Calculated properties

Q: What does PET-MAD-S 1.6+D3(BJ) (machine-learned potential) give for a freestanding sheet of BiSeBr [#186] (4 layers)?
A: The cleavage energy Ecl is 0.3 J m⁻².